{"compound": "InGa₃Al₂N₄P₂", "space_group": "#5", "method": "r²SCAN", "E_mix (ref. Ga₂AlN₂P and In₂AlN₂P, both Imm2) [meV atom⁻¹]": 8.406}